Crystal, Theory, Remark, Work per unit area to separate the interface into two free surfaces [J m-2]
"CuCrO2(01-12) with a TiN(100) overlayer, lattice match 2", r²SCAN+rVV10, this method failed a lab check: work of separation, 2.18
BAs(110) with a Pb(100) overlayer, r²SCAN+rVV10, this method failed a lab check: work of separation, 0.960